## Ba4ZnCuH12 [Cmmm]
MACE-MPA-0 (machine-learned potential) results
remark: doubtful: the cell and its end members may not have kept one structure
alloy formation enthalpy from the I4/mmm parent compounds Ba2CuH6 and Ba2ZnH6: -9.287 meV/atom